Calculated properties

* monoclinic Zr3Ta5Si8 (space group Pm, monoclinic): mBEEF (remark: doubtful: it includes the strain energy of another functional's geometry) formation energy -0.51 eV per atom
* CdZr3S (space group Cmcm): TM (remark: doubtful: it includes the strain energy of another functional's geometry) formation energy -0.77 eV per atom
* MnFe5Co2 (space group I4/mmm): LAK computed bandgap 0.00 eV
* tetragonal NbMo2O6 (space group P4_2/mnm, tetragonal), -1.5% (100) biaxial strain: DFT-r2SCAN density of states within about 0.4 eV of the Fermi energy 0.341 states/eV per atom, strain energy Es 4.742 meV atom⁻¹, mean in-plane normal stress in the tension-positive convention -4.176 GPa
* trigonal Ta4Mo2C3 (space group P3m1, trigonal): PET-OMat-S (machine-learned potential) average volume per atom 13.5 Å^3/atom
* tetragonal SrCu2SiS4 (space group P-42_1m, tetragonal): DFT-r2SCAN formation energy -0.69 eV per atom
* trigonal Ga2AlN2P (space group P3m1, trigonal): rMS-RPBEl density of states within about 0.2 eV of the Fermi energy 0.066 states/eV per atom
* BaGa2PbO6 (space group R-3): B1WC computed bandgap 3.77 eV
* Mg2RuH6 (space group Fm-3m), at 12 GPa: r2SCAN-L average volume per atom 7.0 Å^3/atom
* VRhCoNi (space group Pmmm), on the lattice of VRhCoPt: DFT (LDA) total magnetic moment per atom 0.18 μ_B/atom
* orthorhombic PbMg2O3 (space group Immm, orthorhombic): DFT-HSE06 formation energy -2.07 eV per atom
* orthorhombic Zr3SiP (space group Cmcm, orthorhombic): PET-MAD-S 1.6 (machine-learned potential) (remark: doubtful: it relaxed to a cell whose proportions differ from the given one's by over 8%) Voigt–Reuss–Hill shear modulus 57.37 GPa, polycrystalline Young's modulus (Hill) 148.3 GPa, ν_VRH 0.293, longitudinal sound velocity vl (polycrystalline) 5.949 km/s, S-wave velocity of the polycrystalline material 3.219 km/s, θD from the mean sound velocity 394.3 K
* rhombohedral H6SeSBr2 (space group R3m, rhombohedral), +1% (0001) biaxial strain: HSE06+BSE binding energy of the first direct exciton 0.734 eV, EX (lowest bright state) 4.844 eV, BSE refractive index at 589 nm 2.252
* TiRh (space group P4/mmm): EV93 density of states within about 0.2 eV of the Fermi energy 1.272 states/eV per atom, Fermi velocity averaged over the Fermi surface 3.559 10⁵ m/s
* orthorhombic Ca3AlNSb2 (space group Immm, orthorhombic): MACE-MPA-0 (machine-learned potential) average volume per atom 23.3 Å^3/atom
* orthorhombic Mn4Fe2GaSn (space group Pmmm, orthorhombic): PET-OMat-S (machine-learned potential) bulk modulus K 81 GPa
* KMgBiBr6 (space group P312), at 3 GPa: SCAN0 computed smallest direct gap 5.114 eV
* orthorhombic Fe5CoNi6 (space group Immm, orthorhombic): DFT-PBEsol density of states within about 0.4 eV of the Fermi energy 0.816 states/eV per atom, spin polarisation near the Fermi level -34.79 %, largest atomic spin magnetic moment 2.660 μ_B
* orthorhombic Cr2N (chromium heminitride) (space group Pbcn, orthorhombic): LDA+U+SOC density of states within about 0.4 eV of the Fermi energy 1.094 states/eV per atom
* tetragonal CoAu2Al2 (space group I4/mmm, tetragonal), with the lattice vectors of CoCu2Al2: DFT-PBEsol computed bandgap 0.00 eV
* Hf2Cu6C (space group Fm-3m): PET-OMat-S (machine-learned potential) lowest optical phonon frequency at Γ (imaginary shown as negative) -37.66 cm^-1
* pyrochlore-type lanthanum zirconium oxide, biaxially strained by +2.4% in the (111) plane, cell otherwise fixed: PET-OMat-S (machine-learned potential) strain energy Es 17.79 meV atom⁻¹, mean in-plane normal stress in the tension-positive convention 7.736 GPa
* monoclinic Bi7SbTe12 (space group Pm, monoclinic): r2SCAN+D3(BJ) average volume per atom 34.9 Å^3/atom
* rhombohedral Cd3Zn2Se4Te (space group R3m, rhombohedral): DFT-r2SCAN formation energy -0.70 eV per atom